Computed values

Within DFT-HSE06, MgYCu2 (#225) (at the lattice parameters of MgYAu2) is found to have a calculated band gap of 0.00 eV. Within DFT-HSE06, Sn3MnO (#221) is found to have a calculated band gap of 0.00 eV. P2Sb2S3 (#166) was studied in HSE06+D3(BJ), where its calculated band gap equals 0.00 eV. Within r2SCAN+rVV10, Cd3PBrI2 (#6) (uniaxial strain ∥ [010]: +1.5%) is found to have a calculated band gap of 1.74 eV.